Relaxed structures from a DFT study of Cr on In's site in InP (F-43m)

They can include metastable forms and reference structures, such as a clean host or a free molecule. Learned potentials proposed many of the starting structures, and made any amorphous part.

A periodic cell (CrIn127P128, charge +1, net moment 2 μB), relaxed in DD-r2SCAN (10.3% exact exchange):
256
Lattice="-11.784 11.784 11.784 11.784 -11.784 11.784 11.784 11.784 -11.784" pbc="T T T"
In 11.763 8.863 -8.863
In 8.862 11.763 -8.863
P 7.363 7.363 -7.363
P 13.251 7.393 -7.393
P 10.313 10.314 -7.361
P 7.393 13.251 -7.393
In 5.888 5.888 -5.888
In 11.78 5.907 -5.907
In 8.833 8.833 -5.888
In 5.906 11.781 -5.907
P 7.358 4.415 -4.415
P 13.255 4.431 -4.431
P 4.414 7.358 -4.415
P 10.31 7.365 -4.419
P 7.365 10.31 -4.419
P 4.43 13.256 -4.431
In 11.784 2.953 -2.953
In 17.671 2.95 -2.95
In 2.953 11.784 -2.953
In 2.95 17.672 -2.95
In 5.888 2.94 -2.94
In 2.94 5.888 -2.94
In 8.834 5.889 -2.945
In 14.729 5.895 -2.949
In 5.889 8.835 -2.945
In 11.782 8.837 -2.941
In 8.836 11.783 -2.941
In 5.894 14.729 -2.949
P 7.369 1.473 -1.473
P 13.253 1.476 -1.476
P 19.144 1.47 -1.47
P 4.39 4.391 -1.467
P 10.311 4.42 -1.474
P 16.202 4.418 -1.473
P 1.473 7.37 -1.473
P 7.352 7.353 -1.472
P 13.258 7.364 -1.472
P 4.42 10.312 -1.474
P 10.307 10.308 -1.47
P 1.476 13.254 -1.476
P 7.363 13.259 -1.472
P 4.418 16.203 -1.473
P 1.469 19.145 -1.47
P 1.358 1.359 -1.359
Cr -0.001 0 0
In 5.904 0 0
In 11.783 0 0
In 17.663 0 0
In 2.92 2.921 0.021
In 8.842 2.947 0.001
In 14.725 2.947 -0.001
In -0.001 5.904 0
In 5.877 5.877 0.003
In 11.783 5.892 0
In 2.946 8.843 0.001
In 8.83 8.831 0
In -0.001 11.784 0
In 5.891 11.784 0
In 2.946 14.725 -0.001
In -0.001 17.663 0
P 1.358 -1.359 1.359
P -1.36 1.359 1.359
P 7.369 -1.473 1.473
P 13.253 -1.476 1.477
P 19.144 -1.47 1.47
P 4.422 1.47 1.47
P 10.313 1.476 1.477
P 16.198 1.473 1.473
P 1.47 4.423 1.47
P 7.365 4.419 1.474
P 13.255 4.42 1.475
P -1.474 7.37 1.473
P 4.418 7.365 1.474
P 10.309 7.364 1.472
P 1.476 10.314 1.477
P 7.363 10.309 1.472
P -1.477 13.254 1.477
P 4.42 13.256 1.475
P 1.473 16.198 1.473
P -1.471 19.145 1.47
In 5.888 -2.94 2.94
In 2.92 0.021 2.921
In 8.842 0.001 2.947
In 14.725 -0.001 2.947
In 0.02 2.921 2.921
In 17.679 2.94 2.94
In -2.941 5.888 2.94
In 8.838 5.895 2.949
In 14.732 5.889 2.945
In 0 8.843 2.947
In 5.894 8.839 2.949
In 11.784 8.837 2.941
In 8.836 11.785 2.941
In -0.002 14.725 2.947
In 5.888 14.733 2.945
In 2.94 17.68 2.94
In 11.784 -2.953 2.953
In 17.671 -2.951 2.951
In 5.896 2.951 2.951
In 11.783 2.953 2.953
In 2.95 5.896 2.951
In -2.954 11.784 2.953
In 2.953 11.783 2.953
In -2.951 17.672 2.951
P 7.358 -4.415 4.415
P 13.255 -4.431 4.431
P 4.39 -1.467 4.391
P 10.311 -1.475 4.42
P 16.202 -1.474 4.419
P 1.47 1.47 4.423
P 7.365 1.474 4.419
P 13.255 1.474 4.42
P -1.468 4.39 4.391
P 4.42 4.421 4.421
P 10.311 4.431 4.431
P 16.209 4.415 4.415
P -4.415 7.358 4.415
P 1.473 7.365 4.419
P 7.369 7.369 4.426
P 13.257 7.365 4.419
P -1.475 10.312 4.42
P 4.43 10.312 4.431
P 10.31 10.311 4.414
P -4.432 13.256 4.431
P 1.474 13.256 4.42
P 7.365 13.257 4.419
P -1.474 16.203 4.419
P 4.414 16.21 4.415
In 5.888 -5.888 5.888
In 11.78 -5.907 5.907
In 2.94 -2.94 5.888
In 8.834 -2.945 5.889
In 14.729 -2.949 5.895
In -0.001 0 5.904
In 5.877 0.003 5.877
In 11.783 0 5.892
In -2.941 2.94 5.888
In 8.838 2.949 5.895
In 14.732 2.945 5.889
In 2.95 2.95 5.896
In -5.889 5.888 5.888
In 0.003 5.877 5.877
In 5.895 5.896 5.896
In 11.787 5.907 5.907
In -2.946 8.835 5.889
In 2.948 8.839 5.895
In 8.843 8.844 5.896
In -5.907 11.78 5.907
In -0.001 11.784 5.892
In 5.906 11.787 5.907
In -2.95 14.729 5.895
In 2.945 14.733 5.889
P 7.363 -7.363 7.363
P 13.251 -7.393 7.394
P 4.414 -4.415 7.358
P 10.31 -4.419 7.366
P 1.473 -1.473 7.37
P 7.352 -1.472 7.353
P 13.258 -1.472 7.364
P -1.474 1.473 7.37
P 4.418 1.473 7.365
P 10.309 1.472 7.364
P -4.415 4.415 7.358
P 1.473 4.418 7.365
P 7.369 4.426 7.369
P 13.257 4.419 7.366
P -7.364 7.363 7.363
P -1.473 7.353 7.353
P 4.425 7.369 7.369
P 10.316 7.393 7.394
P -4.419 10.31 7.366
P 1.471 10.309 7.364
P 7.393 10.317 7.394
P -7.394 13.251 7.394
P -1.473 13.258 7.364
P 4.418 13.257 7.366
In 8.833 -5.888 8.834
In 5.888 -2.945 8.835
In 11.782 -2.941 8.837
In 2.946 0.001 8.843
In 8.83 -0.001 8.831
In 0 2.947 8.843
In 5.894 2.949 8.839
In 11.784 2.941 8.837
In -2.946 5.889 8.835
In 2.948 5.895 8.839
In 8.843 5.896 8.844
In -5.888 8.833 8.834
In -0.001 8.831 8.831
In 5.895 8.844 8.844
In -2.942 11.783 8.837
In 2.941 11.785 8.837
In 11.763 -8.863 8.863
In 11.804 8.863 8.863
In -8.864 11.763 8.863
In 8.862 11.804 8.863
P 10.313 -7.361 10.314
P 7.365 -4.419 10.311
P 4.42 -1.475 10.312
P 10.307 -1.47 10.308
P 1.476 1.476 10.314
P 7.363 1.472 10.31
P -1.475 4.42 10.312
P 4.43 4.431 10.312
P 10.31 4.414 10.311
P -4.419 7.366 10.311
P 1.471 7.364 10.31
P 7.393 7.393 10.317
P -7.362 10.314 10.314
P -1.471 10.308 10.308
P 4.414 10.311 10.311
P 10.424 10.425 10.425
In 8.862 -8.863 11.764
In 5.906 -5.907 11.781
In 2.953 -2.953 11.785
In 8.836 -2.941 11.783
In -0.001 0 11.784
In 5.891 0 11.784
In 8.836 2.941 11.785
In -2.954 2.953 11.784
In 2.953 2.953 11.784
In -5.907 5.907 11.781
In -0.001 5.892 11.784
In 5.906 5.907 11.787
In -2.942 8.837 11.783
In 2.941 8.837 11.785
In -8.864 8.863 11.764
In 8.862 8.863 11.805
P 7.393 -7.394 13.251
P 4.43 -4.431 13.256
P 1.476 -1.476 13.254
P 7.363 -1.472 13.259
P -1.477 1.476 13.254
P 4.42 1.474 13.256
P -4.431 4.431 13.256
P 1.474 4.42 13.256
P 7.365 4.419 13.258
P -7.394 7.393 13.251
P -1.473 7.364 13.259
P 4.418 7.365 13.258
In 5.894 -2.949 14.729
In 2.946 -0.001 14.725
In -0.002 2.947 14.725
In 5.888 2.945 14.733
In -2.95 5.895 14.729
In 2.945 5.889 14.733
P 4.418 -1.474 16.203
P 1.473 1.473 16.198
P -1.474 4.418 16.203
P 4.414 4.415 16.21
In 2.95 -2.951 17.672
In -0.001 0 17.664
In 2.94 2.94 17.68
In -2.951 2.95 17.672
P 1.469 -1.47 19.145
P -1.471 1.47 19.145

A periodic cell (CrIn127P128, net moment 3 μB), relaxed in DD-r2SCAN (10.3% exact exchange):
256
Lattice="-11.784 11.784 11.784 11.784 -11.784 11.784 11.784 11.784 -11.784" pbc="T T T"
P 10.311 10.312 -7.378
In 5.89 5.891 -5.89
In 8.839 8.84 -5.902
P 7.368 4.42 -4.419
P 13.254 4.433 -4.432
P 4.42 7.368 -4.419
P 10.313 7.37 -4.426
P 7.369 10.314 -4.426
P 4.432 13.255 -4.432
In 11.785 2.955 -2.953
In 14.73 5.897 -2.951
In 2.955 11.786 -2.953
In 5.896 14.73 -2.951
In 5.896 2.949 -2.944
In 17.677 2.945 -2.942
In 2.948 5.897 -2.944
In 8.842 5.896 -2.949
In 5.896 8.842 -2.949
In 11.786 8.841 -2.95
In 8.84 11.786 -2.95
In 2.944 17.678 -2.942
P 7.37 1.475 -1.473
P 13.254 1.479 -1.475
P 19.147 1.467 -1.468
P 4.442 4.443 -1.477
P 10.314 4.424 -1.474
P 16.201 4.421 -1.475
P 1.474 7.371 -1.473
P 7.375 7.376 -1.476
P 13.258 7.367 -1.474
P 4.424 10.314 -1.474
P 10.314 10.314 -1.475
P 1.478 13.254 -1.475
P 7.367 13.258 -1.474
P 4.42 16.202 -1.475
P 1.467 19.147 -1.468
P 1.458 1.458 -1.339
In 5.897 0.004 0.002
In 11.783 0 -0.002
In 2.981 2.982 0.004
In 8.842 2.95 0
In 14.727 2.95 0.001
In 0.004 5.898 0.002
In 5.907 5.908 0.004
In 11.785 5.897 0.002
In 2.95 8.842 0
In 8.844 8.845 0.002
In -0.001 11.784 -0.002
In 5.896 11.786 0.002
In 2.95 14.727 0.001
P 1.352 -1.353 1.354
P -1.353 1.353 1.354
P 7.368 -1.474 1.472
P 13.253 -1.476 1.475
P 4.431 1.485 1.471
P 10.313 1.476 1.475
P 16.199 1.474 1.472
P 1.484 4.432 1.471
P 7.372 4.425 1.476
P 13.256 4.424 1.477
P 4.425 7.373 1.476
P 10.314 7.37 1.477
P 1.476 10.314 1.475
P 7.369 10.315 1.477
P -1.477 13.254 1.475
P 4.424 13.257 1.477
P 1.473 16.199 1.472
In 17.667 -2.95 2.95
In 5.883 -2.941 2.939
In 2.905 0.01 2.886
In 8.841 -0.001 2.945
In 14.726 0.001 2.945
In 20.661 -0.01 2.886
In 0.01 2.906 2.886
In 17.684 2.941 2.939
In 5.9 2.951 2.95
In -2.941 5.884 2.939
In 2.95 5.9 2.95
In -0.002 8.841 2.945
In 0 14.727 2.945
In -2.951 17.668 2.95
In 2.94 17.684 2.939
In -0.011 20.662 2.886
In 11.784 -2.952 2.951
In 11.783 2.952 2.951
In 8.843 5.897 2.952
In 14.731 5.895 2.953
In 5.897 8.843 2.952
In 11.786 8.841 2.954
In -2.953 11.784 2.951
In 2.952 11.784 2.951
In 8.84 11.786 2.954
In 5.894 14.732 2.953
P 7.357 -4.415 4.415
P 13.253 -4.427 4.431
P 4.387 -1.459 4.38
P 10.311 -1.475 4.42
P 16.199 -1.472 4.419
P 1.472 1.473 4.406
P 7.368 1.472 4.419
P 13.256 1.475 4.42
P 19.179 1.459 4.38
P -1.46 4.388 4.38
P 4.421 4.422 4.419
P 10.314 4.427 4.431
P 16.21 4.415 4.415
P -4.416 7.358 4.415
P 1.471 7.369 4.419
P 7.368 7.369 4.426
P 13.259 7.371 4.431
P -1.475 10.312 4.42
P 4.427 10.314 4.431
P 10.313 10.314 4.429
P -4.428 13.254 4.43
P 1.474 13.256 4.42
P 7.37 13.26 4.431
P -1.472 16.199 4.419
P 4.415 16.21 4.415
P 1.459 19.18 4.38
In 5.89 -5.891 5.891
In 11.782 -5.904 5.909
In 2.938 -2.939 5.872
In 8.833 -2.946 5.89
In 14.728 -2.945 5.894
In -0.001 0 5.879
In 5.872 -0.001 5.87
In 11.783 0 5.892
In 17.694 0.001 5.87
In -2.94 2.939 5.872
In 2.943 2.944 5.882
In 8.839 2.945 5.894
In 14.733 2.947 5.89
In -5.892 5.891 5.891
In -0.001 5.873 5.87
In 5.893 5.893 5.894
In 11.784 5.904 5.909
In -2.947 8.834 5.89
In 2.944 8.839 5.894
In 8.84 8.841 5.903
In -5.904 11.783 5.909
In -0.001 11.784 5.892
In 5.903 11.785 5.909
In -2.946 14.729 5.894
In 2.946 14.734 5.89
In 0 17.695 5.87
P 7.363 -7.364 7.369
P 13.255 -7.381 7.39
P 4.411 -4.412 7.353
P 10.308 -4.418 7.368
P 1.471 -1.472 7.357
P 7.351 -1.471 7.352
P 13.257 -1.471 7.366
P -1.472 1.472 7.357
P 4.414 1.471 7.358
P 10.31 1.471 7.366
P -4.413 4.412 7.353
P 1.47 4.414 7.358
P 7.363 4.416 7.365
P 13.259 4.418 7.368
P -7.364 7.364 7.369
P -1.472 7.351 7.352
P 4.415 7.364 7.365
P 10.312 7.381 7.39
P -4.419 10.308 7.368
P 1.47 10.311 7.366
P 7.38 10.312 7.39
P -7.381 13.255 7.39
P -1.472 13.257 7.366
P 4.418 13.26 7.368
In 8.839 -5.894 8.842
In 5.887 -2.946 8.833
In 11.782 -2.943 8.839
In 2.943 -0.002 8.834
In 8.828 -0.002 8.831
In -0.003 2.943 8.834
In 5.887 2.942 8.835
In 11.785 2.943 8.839
In -2.947 5.887 8.833
In 2.941 5.888 8.835
In 8.835 5.887 8.84
In -5.894 8.839 8.842
In -0.002 8.829 8.831
In 5.887 8.835 8.84
In -2.943 11.782 8.839
In 2.942 11.786 8.839
In 11.804 -8.864 8.889
In 11.763 8.864 8.889
In -8.864 11.805 8.889
In 8.863 11.763 8.89
P 10.316 -7.363 10.316
P 7.363 -4.418 10.309
P 4.416 -1.474 10.31
P 10.305 -1.47 10.309
P 1.469 1.47 10.309
P 7.359 1.47 10.31
P -1.475 4.417 10.31
P 4.408 4.408 10.308
P 10.308 4.413 10.311
P 7.341 7.341 10.307
P -4.419 7.363 10.309
P 1.469 7.36 10.31
P -7.364 10.317 10.316
P -1.471 10.305 10.309
P 4.412 10.309 10.311
P 10.325 10.326 10.445
In 8.88 -8.88 11.778
In 5.907 -5.908 11.783
In 2.951 -2.951 11.787
In 8.833 -2.943 11.785
In -0.001 0 11.787
In 5.887 -0.001 11.786
In 2.939 2.939 11.787
In 8.833 2.942 11.784
In -2.952 2.951 11.787
In -5.908 5.908 11.784
In -0.002 5.887 11.786
In 5.875 5.876 11.788
In 11.779 5.886 11.786
In -2.944 8.834 11.785
In 2.941 8.834 11.784
In 8.802 8.802 11.788
In -8.881 8.881 11.779
In 5.886 11.78 11.786
P 7.394 -7.394 13.246
P -7.395 7.395 13.246
P 4.429 -4.429 13.257
P 10.309 -4.415 13.255
P 1.475 -1.476 13.26
P 7.359 -1.473 13.261
P -1.476 1.476 13.26
P 4.414 1.469 13.261
P -4.43 4.429 13.257
P 1.469 4.414 13.261
P 7.358 4.411 13.26
P -1.474 7.36 13.261
P 4.411 7.359 13.26
P 10.299 7.352 13.255
P 7.352 10.299 13.255
In 5.888 -2.948 14.736
In 2.943 -0.002 14.738
In -0.003 2.943 14.738
In 5.886 2.941 14.736
In -2.948 5.889 14.737
In 2.94 5.887 14.736
P 4.413 -1.476 16.215
P 1.469 1.47 16.213
P -1.476 4.413 16.215
P 4.414 4.415 16.21
P 7.362 7.362 16.203
In 2.936 -2.937 17.7
In -0.001 0 17.695
In -2.937 2.937 17.7
In 2.943 2.943 17.687
P 1.464 -1.464 19.185
P -1.465 1.464 19.185
Cr -0.001 0 23.463

A periodic cell (CrIn127P128, charge -1, net moment 4 μB), relaxed in DD-r2SCAN (10.3% exact exchange):
256
Lattice="-11.784 11.784 11.784 11.784 -11.784 11.784 11.784 11.784 -11.784" pbc="T T T"
P 10.317 10.318 -7.415
In 5.894 5.895 -5.893
In 8.853 8.854 -5.927
P 7.368 4.421 -4.42
P 13.253 4.426 -4.428
P 4.421 7.368 -4.42
P 10.311 7.374 -4.436
P 7.374 10.311 -4.436
P 4.426 13.254 -4.428
In 8.843 5.901 -2.955
In 14.726 5.897 -2.952
In 5.901 8.843 -2.955
In 11.785 8.844 -2.96
In 8.844 11.785 -2.96
In 5.897 14.727 -2.952
In 5.891 2.949 -2.944
In 17.675 2.943 -2.94
In 11.784 2.952 -2.949
In 2.949 5.892 -2.944
In 2.952 11.785 -2.949
In 2.943 17.676 -2.94
P 7.368 1.475 -1.471
P 13.254 1.477 -1.472
P 19.142 1.48 -1.468
P 4.441 4.441 -1.473
P 10.312 4.427 -1.475
P 16.196 4.426 -1.475
P 1.475 7.368 -1.471
P 7.377 7.377 -1.476
P 13.253 7.372 -1.478
P 4.427 10.312 -1.475
P 10.314 10.315 -1.479
P 1.477 13.255 -1.472
P 7.372 13.254 -1.478
P 4.425 16.197 -1.475
P 1.48 19.142 -1.468
P 1.448 1.449 -1.346
Cr 0 -0.001 0.001
In 5.889 0 0.001
In 11.783 0 0.001
In 17.678 0 0.001
In 2.959 2.96 -0.015
In 8.838 2.952 -0.001
In 14.728 2.952 0.003
In -0.001 5.889 0.001
In 5.906 5.906 0.001
In 11.783 5.9 0.001
In 2.951 8.839 -0.001
In 8.846 8.846 0.001
In -0.001 11.784 0.001
In 5.9 11.784 0.001
In 2.951 14.729 0.003
In 0 17.679 0.001
P 4.425 1.48 1.469
P 10.312 1.478 1.474
P 16.199 1.476 1.473
P 1.479 4.425 1.469
P 7.371 4.426 1.477
P 13.255 4.427 1.477
P 4.425 7.371 1.477
P 10.314 7.372 1.48
P 1.477 10.313 1.474
P 7.371 10.314 1.48
P 4.427 13.255 1.477
P 1.475 16.199 1.473
In 17.675 -2.943 2.941
In 2.91 -0.034 2.87
In 8.838 -0.001 2.944
In 14.729 0.001 2.944
In 20.657 0.034 2.87
In -0.034 2.91 2.869
In 5.892 2.943 2.941
In 17.675 2.95 2.946
In 2.942 5.892 2.941
In -0.001 8.839 2.943
In 0 14.729 2.944
In -2.944 17.676 2.941
In 2.949 17.676 2.946
In 0.033 20.657 2.87
In 11.785 -2.952 2.95
In 11.782 2.953 2.95
In 8.84 5.897 2.953
In 14.724 5.901 2.957
In 5.896 8.841 2.953
In 11.782 8.844 2.962
In 2.952 11.783 2.95
In 8.843 11.783 2.962
In 5.901 14.725 2.957
P 7.368 -4.421 4.421
P 13.253 -4.426 4.429
P 4.405 -1.466 4.392
P 10.312 -1.473 4.419
P 16.199 -1.473 4.417
P 1.466 1.466 4.369
P 7.367 1.473 4.417
P 13.255 1.474 4.419
P 19.162 1.466 4.392
P -1.466 4.405 4.392
P 4.419 4.42 4.413
P 10.314 4.426 4.429
P 16.199 4.421 4.421
P -4.422 7.368 4.421
P 1.473 7.368 4.417
P 7.369 7.37 4.429
P 13.256 7.374 4.437
P -1.474 10.312 4.419
P 4.426 10.314 4.429
P 10.314 10.315 4.44
P -4.427 13.254 4.429
P 1.473 13.255 4.419
P 7.374 13.257 4.437
P -1.474 16.2 4.417
P 4.421 16.2 4.421
P 1.465 19.162 4.392
In 5.894 -5.895 5.895
In 11.787 -5.905 5.912
In 2.944 -2.944 5.87
In 8.838 -2.946 5.893
In 14.73 -2.945 5.893
In -0.001 0 5.852
In 5.879 -0.004 5.873
In 11.783 0 5.893
In 17.688 0.004 5.873
In -2.945 2.944 5.87
In 2.93 2.93 5.857
In 8.837 2.945 5.893
In 14.729 2.946 5.893
In -5.895 5.895 5.895
In -0.004 5.879 5.873
In 5.889 5.889 5.891
In 11.78 5.905 5.912
In -2.947 8.839 5.893
In 2.945 8.837 5.892
In 8.839 8.84 5.915
In -5.905 11.788 5.912
In -0.001 11.784 5.893
In 5.904 11.78 5.912
In -2.946 14.73 5.893
In 2.946 14.729 5.893
In 0.003 17.688 5.874
P 1.469 -1.469 7.345
P -1.47 1.469 7.345
P 4.409 1.473 7.348
P 1.472 4.41 7.348
P 7.364 -7.364 7.372
P 13.249 -7.378 7.393
P 4.414 -4.414 7.356
P 10.31 -4.416 7.368
P 7.357 -1.47 7.356
P 13.257 -1.472 7.367
P 10.31 1.472 7.367
P -4.415 4.415 7.356
P 7.362 4.416 7.364
P 13.257 4.416 7.368
P -7.365 7.364 7.372
P -1.47 7.358 7.356
P 4.415 7.363 7.364
P 10.317 7.378 7.393
P -4.416 10.311 7.368
P 1.471 10.31 7.367
P 7.378 10.318 7.393
P -7.379 13.25 7.393
P -1.472 13.257 7.367
P 4.415 13.257 7.368
In 8.84 -5.892 8.844
In 5.886 -2.943 8.832
In 11.784 -2.945 8.842
In 2.939 -0.001 8.824
In 8.831 -0.001 8.835
In -0.002 2.94 8.824
In 5.882 2.941 8.829
In 11.783 2.945 8.842
In -2.944 5.887 8.832
In 2.94 5.883 8.829
In 8.834 5.892 8.84
In -5.892 8.841 8.844
In -0.002 8.831 8.835
In 5.891 8.835 8.84
In -2.946 11.785 8.842
In 2.945 11.783 8.842
In 11.817 -8.874 8.916
In 11.75 8.874 8.916
In -8.874 11.818 8.916
In 8.873 11.751 8.915
P 10.303 -7.359 10.316
P 7.358 -4.413 10.309
P 4.411 -1.47 10.306
P 10.306 -1.471 10.312
P 1.468 1.469 10.305
P 7.356 1.471 10.308
P -1.47 4.412 10.306
P 4.406 4.407 10.308
P 10.308 4.415 10.313
P 7.342 7.343 10.311
P -4.413 7.358 10.309
P 1.471 7.357 10.308
P -7.359 10.304 10.316
P -1.472 10.306 10.312
P 4.415 10.308 10.313
P 10.334 10.335 10.437
In 8.823 -8.824 11.801
In 5.877 -5.878 11.784
In 2.937 -2.938 11.784
In 8.831 -2.945 11.787
In -0.001 0 11.785
In 5.883 0 11.785
In -2.938 2.938 11.784
In 2.937 2.938 11.785
In 8.832 2.945 11.783
In -5.878 5.877 11.784
In -0.001 5.884 11.785
In 5.877 5.878 11.785
In -8.824 8.823 11.8
In -2.946 8.832 11.787
In 2.944 8.832 11.783
In 8.823 8.824 11.769
P 10.334 -10.335 13.131
P -10.335 10.334 13.132
P 7.342 -7.343 13.258
P 4.406 -4.407 13.262
P 10.308 -4.415 13.257
P 1.468 -1.469 13.265
P 7.356 -1.471 13.261
P -1.469 1.469 13.265
P 4.411 1.47 13.264
P 10.306 1.471 13.257
P -4.407 4.407 13.262
P 1.469 4.412 13.264
P 7.358 4.413 13.261
P -7.343 7.342 13.258
P -1.472 7.357 13.261
P 4.412 7.359 13.261
P 10.303 7.358 13.253
P -4.416 10.308 13.257
P 1.471 10.307 13.257
P 7.358 10.304 13.253
In 8.834 -5.892 14.73
In 5.882 -2.941 14.741
In 2.939 0.001 14.746
In 8.831 0.001 14.734
In 0.001 2.94 14.746
In 5.886 2.943 14.737
In -2.941 5.883 14.741
In 2.943 5.887 14.737
In -5.892 8.834 14.73
P 4.409 -1.473 16.221
P 1.469 1.469 16.224
P -1.473 4.41 16.221
P 4.414 4.414 16.213
P 7.364 7.364 16.198
In 2.93 -2.93 17.713
In -0.001 0 17.718
In -2.931 2.93 17.713
In 2.944 2.944 17.699
P 1.466 -1.466 19.2
P -1.467 1.466 19.2
